Na6Mg7Pt16 (space group Fm-3m)
functional: r2SCAN
magnetic moment: 0.00 μ_B/atom

Ca4Ni4CrO3(PO4)(P2O7)3 (space group P1)
functional: r²SCAN+U
remark: the magnetic order is undecided
magnetic moment: 0.07 μ_B/atom

SrGeO3 (space group P-1)
functional: r2SCAN
magnetic moment: 0.00 μ_B/atom

Zn2GaTaN4 (space group Pmn21)
functional: r2SCAN
magnetic moment: 0.00 μ_B/atom

Bi2Se3 (space group Cmcm)
functional: r²SCAN+rVV10
magnetic moment: 0.00 μ_B/atom

PtCuZn2 (space group Fm-3m)
functional: r²SCAN+rVV10
magnetic moment: 0.00 μ_B/atom

Sm2AlCrO6 (space group P21/c)
functional: r²SCAN+U
remark: 4f moments left out
magnetic moment: 0.00 μ_B/atom

CoAs2O6 (space group P-31m)
functional: r²SCAN+U
magnetic moment: 0.00 μ_B/atom